Simulation summary

At the r2SCAN+D3(BJ) level, CB4Cl6O (space group R3m) ([11-20], [0001] shear strain component = +3%) (remark: doubtful: the result may have an error that comes from the set-up or the analysis) shows a reciprocal of the direction-averaged inverse hole effective mass of 6.860 m_0.
According to TASK, Sr4CdS5 (space group I4/mmm) has a reciprocal of the direction-averaged inverse hole effective mass of 0.761 m_0.
At the r²SCAN level, Ga4CdO7 (space group C2/c) (remark: doubtful) shows a reciprocal of the direction-averaged inverse hole effective mass of 1.617 m_0.
According to GLLB-SC, BeCN2 (space group I-42d) (+0.75% biaxial strain in the (001) plane) (remark: doubtful: the differences between the cells may be largely numerical noise or rounding) has a reciprocal of the direction-averaged inverse hole effective mass of 1.713 m_0.
At the OFR2 level, 15R-SiC shows a reciprocal of the direction-averaged inverse hole effective mass of 0.600 m_0. Measurements on SiC (6H, P63mc) find a hole mass of 1 m_e (single overall value).
At the r²SCAN level, CaBi2SiO6 (space group R3) shows a reciprocal of the direction-averaged inverse hole effective mass of 1.966 m_0.
According to rVV10, Si2HCl5 (space group P2_1/c) (under 0.5 GPa pressure) has a reciprocal of the direction-averaged inverse hole effective mass of 2.459 m_0.
According to r²SCAN, Cu3KRb2Sb2 (space group R-3m) has a reciprocal of the direction-averaged inverse hole effective mass of 0.812 m_0.